With optB88-vdW, we obtain for Nb$_{3}$MoS$_{8}$ (R3m) a density of states within about 0.4 eV of the Fermi level of 0.671 states/eV per atom.